Formula, System, Functional, Remark, Lower limit of log10 of the uptake rate on TiN(100) over that on SiO2 at 150 °C, Lower limit of log10 of the uptake rate on TiN(100) over that on SiO2 at 250 °C, Lower limit of log10 of the uptake rate on TiN(100) over that on SiO2 at 350 °C, Upper limit of the common logarithm of the ratio of the uptake rate on the (100) surface of TiN to that on SiO2 at 150 °C, Upper limit of the common logarithm of the ratio of the uptake rate on the (100) surface of TiN to that on SiO2 at 250 °C, Upper limit of the common logarithm of the ratio of the uptake rate on the (100) surface of TiN to that on SiO2 at 350 °C
pristine TiN(100) against an amorphous SiO2 surface carrying 4.1 OH groups per nm², "initial uptake of RuO4 after the inhibitor trichloro(propyl)silane (100 Pa; a full layer wherever it stays), precursor at 10 Pa", transition-state theory on rev-vdW-DF2//r2SCAN+rVV10 (no better than guessing on published processes), "this method missed its lab check on sticking probabilities; first steps on ideal surfaces, not a film's selectivity; one patch of a glass that a learned potential made; the limits are for a further step that takes 1 s or no time; the slab has a lower form; this approach missed its lab check on selectivity; uptake on TiN(100) may be too high", 12.2, 10.7, 9.6, 24.7, 23.1, 21.9